Calculated properties

CaO9Sr2Zr3 (space group Pm) by HSE06 => calculated band gap 5.41 eV